Calculated properties

compound & case & theory & remark & shortest bond from adsorbate Se to surface Ni [Å] & largest change in Se-H bond length on adsorption [Å] \\
\hline
H2Se adsorbed on a bare NiAl(110) slab & molecular adsorption, coverage 1.08 nm⁻² & r2SCAN+rVV10 & at best metastable, as a reacted form is lower in r2SCAN+rVV10 & 2.40 & 0.018 \\